Simulation summary

Calculations on Ta$_{3}$W$_{4}$Mo$_{2}$(0001) surface (P$\bar{3}$m1) (16.5 Å film) with EAM (force field) yield a surface energy of 3.0 J m⁻².
Calculations on WCr(001) surface (Imma) (12.8 Å film) with PET-OMat-S (machine-learned potential) yield a surface energy of 3.1 J m⁻².
With PBEsol, we obtain for the (110) surface of RbBaHgBi (F-43m) (11.9 Å film) a surface energy of 0.3 J m⁻².
With LDA, we obtain for the (100) surface of In5N2P2Sb (I-4m2) (5.9 Å film) (remark: doubtful: it includes the strain energy of another functional's geometry) a surface energy of 0.8 J m⁻².
Calculations on Ir$_{3}$Pt(110) surface (P4/mmm) (7.7 Å film) with r²SCAN+SOC (remark: doubtful: it includes the strain energy of another functional's geometry) yield a surface energy of 2.8 J m⁻².
With PET-OMat-S (machine-learned potential), we obtain for the (11-20) surface of Ru2Rh2Co3 (R3m) (6.5 Å film) a surface energy of 2.4 J m⁻².
With r²SCAN+D4, we obtain for the Ba2AuN(11-20) surface (R3m) (6.0 Å film) a surface energy of 0.6 J m⁻².
Calculations on the (110) surface of Ir2O2F3 (C2/c) (8.7 Å film) with LDA (remark: doubtful: it includes the strain energy of another functional's geometry) yield a surface energy of 2.0 J m⁻².
Calculations on Na$_{2}$HOBr(010) surface (P2$_{1}$/m) (5.6 Å film) with r²SCAN+D4 yield a surface energy of 0.4 J m⁻².
With LDA, we obtain for PtNiSi(100) surface (P4/nmm) (12.4 Å film) (remark: doubtful: it includes the strain energy of another functional's geometry) a surface energy of 2.2 J m⁻².
With MACE-MPA-0 (machine-learned potential), we obtain for AuCoS$_{2}$(010) surface (P2/c) (13.2 Å film) a surface energy of 0.5 J m⁻².
Calculations on FeB-type zirconium monogermanide(001) surface (10.7 Å film) with PBEsol yield a surface energy of 1.6 J m⁻².
With SevenNet-l3i5 (machine-learned potential), we obtain for Nb$_{6}$Ru$_{7}$(10$\bar{1}$1) surface (R$\bar{3}$m) (13.1 Å film) a surface energy of 2.2 J m⁻².
Calculations on the (010) surface of AgCoF4 (Cmmm) (7.2 Å film) with r2SCAN (remark: not the ground state) yield a surface energy of 0.2 J m⁻².
Calculations on Ru$_{2}$Si(100) surface (C2/m) (14.6 Å film) with PET-OMAD-S (machine-learned potential) yield a surface energy of 2.8 J m⁻².
With HSE06, we obtain for Ir$_{4}$CuAl$_{5}$(110) surface (P4/mmm) (8.4 Å film) (remark: doubtful: it includes the strain energy of another functional's geometry) a surface energy of 2.0 J m⁻².